Simulation summary

compound, method, result
wide sample 3 of the Si/amorphous Ti0.50Si0.50 junction with Si replaced by Ga at site 6 of the film (coordination shell of 7 Ti and 2 Si), "PET-MAD (a learned potential, unrelaxed)", dopant segregation energy referenced to the bulk -0.104 eV
"sample 2 of the P-doped a-Ni0.50Si0.50/Si contact (dopant on Si site 4 of the film, coordination shell of 6 Ni)", "r²SCAN (VASP, relaxed, force limit: 0.01)", dopant segregation energy referenced to the bulk -0.358 eV; shift in the Schottky barrier for electrons -0.0792 eV; dopant-induced volume change 2.20 Å^3
"As for Si in plane 3 (site 1, with 4 Si as neighbours) at a contact of amorphous Ti0.33Si0.67 on Si, sample 3", "r²SCAN (VASP, relaxed)", dopant segregation energy referenced to the bulk -0.444 eV; shift in the Schottky barrier for electrons -0.747 eV; dopant-induced volume change 1.01 Å^3
"B-doped a-Ti0.50Si0.50/Si contact (sample 10, dopant on Si site 2 in plane 3, with 4 Si neighbors)", "r²SCAN (VASP, relaxed)", dopant segregation energy referenced to the bulk -0.295 eV; shift in the Schottky barrier for electrons 0.578 eV; dopant-induced volume change -9.72 Å^3